{"compound": "dehydrated a-SiO2 (strained, exposed Si sites, 1.4 free OH nm⁻²)", "system": "surface Si atom (bonded to 3 O, and to F of the adsorbate; 1.5 Å below the adsorbate-free surface's top heavy atom) beside reacted BF3 (split into BF2 (on O) and F (on Si)), adsorption density 0.69 nm⁻²", "method": "r2SCAN on r2SCAN+rVV10 geometries", "remark": "one small patch, and a learned potential made the glass; the surface is metastable, as it has a lower form; other products may be lower", "Bader atomic charge q(Si) in the electronic ground state [e]": 3.25, "Bader charge on core-ionised Si, counting the hole's positive charge [e]": 3.54}
{"compound": "amorphous Si3N4 surface with 4.3 NH2 and 4.3 NH groups per nm²", "system": "surface Si atom (bonded to 4 N, and to O of the adsorbate; 1.7 Å below the adsorbate-free surface's top heavy atom) beside intact adsorbed butanal, adsorption density 0.86 nm⁻²", "method": "r2SCAN on r2SCAN+rVV10 geometries", "remark": "one small patch, and a learned potential made the glass; the surface is metastable, as it has a lower form; at best metastable, as a reacted form is lower", "Bader atomic charge q(Si) in the electronic ground state [e]": 3.08, "Bader charge on core-ionised Si, counting the hole's positive charge [e]": 2.93}
{"compound": "unpassivated silicon (100) in the p(2×2) tilted-dimer structure", "system": "surface Si atom (bonded to 3 Si, and to C of the adsorbate; 0.2 Å below the adsorbate-free surface's top heavy atom) beside reacted AlMe3 (split into C2H6Al (on Si) and CH3 (on Si)), adsorption density 0.85 nm⁻²", "method": "r2SCAN on r2SCAN+rVV10 geometries", "remark": "other products may be lower", "Bader atomic charge q(Si) in the electronic ground state [e]": 0.87, "Bader charge on core-ionised Si, counting the hole's positive charge [e]": -0.60}